| crystal | space group | case | theory | remark | highest phonon wavenumber at q = 0 (without LO–TO splitting) [1/cm] |
|---|---|---|---|---|---|
| thorium disulphide | P4/nmm, tetragonal | - | PBEsol | without LO-TO splitting | 339 |
| CdK2Pb | Cmcm, orthorhombic | - | PBEsol | without LO-TO splitting | 165 |
| Cu4O9P2 | Pnma, orthorhombic | - | MACE-MPA-0 (machine-learned potential) | without LO-TO splitting | 1064 |
| gallium orthovanadate | Pnc2, orthorhombic | - | r²SCAN | without LO-TO splitting | 887 |
| BiCdPSr2 | P4/mmm, tetragonal | - | PET-MAD-S 1.6 (machine-learned potential) | without LO-TO splitting | 387 |
| PtIn4 | Im-3m | - | PBEsol | without LO-TO splitting | 199 |
| Hf3NTa | Pm-3m, cubic | - | PET-OMat-S (machine-learned potential) | without LO-TO splitting | 522 |
| Co2SbZr | P6_3/mmc, hexagonal | - | PBEsol | without LO-TO splitting | 259 |
| C16H22Br6F2As2Sn | P-1 | - | PET-MAD-S 1.6+D3(BJ) (machine-learned potential) | without LO-TO splitting | 3198 |
| La4P2SbSe | P2/m, monoclinic | - | HSE06 | without LO-TO splitting | 254 |
| SrY2H8 | P4/mmm | - | vdW-DF-C09 | without LO-TO splitting | 1330 |
| BrCsIRb | P4/mmm, tetragonal | [100] axis strained uniaxially by -2% | optB88-vdW | without LO-TO splitting | 94 |
| B4CoFe7 | Amm2, orthorhombic | - | PET-OMat-S (machine-learned potential) | without LO-TO splitting | 543 |
| MgTaRuCu | F-43m | - | MACE-MPA-0 (machine-learned potential) | without LO-TO splitting | 303 |
| CoCu3 | P4/nmm, tetragonal | - | LDA | without LO-TO splitting | 287 |
| AgCoCuSn | Pmmm, orthorhombic | +4.5% shear, axes [010] and [100] | HSE06 | without LO-TO splitting | 227 |
| CuHf2Ir3Si4 | P-4m2, tetragonal | - | PET-OMat-S (machine-learned potential) | without LO-TO splitting | 439 |
| Rb3TaTe4 | I-43m | - | PET-OMat-S (machine-learned potential) | without LO-TO splitting | 202 |
| Ge2IrLiO6 | R3, rhombohedral | - | HSE06 | without LO-TO splitting | 738 |
| Sr2CdZnO2Te2 | P3m1 | - | MACE-MPA-0 (machine-learned potential) | without LO-TO splitting | 522 |
| Sn3Se4 | P21/c | - | rVV10 | without LO-TO splitting | 163 |
| CuHSe | Ama2, orthorhombic | - | PET-OMAD-S (machine-learned potential) | without LO-TO splitting | 2023 |
| TaMo2C2 | R-3m | - | PBEsol | without LO-TO splitting | 689 |
| BrCl2Li2Rb | Immm, orthorhombic | - | SevenNet-l3i5 (machine-learned potential) | without LO-TO splitting | 321 |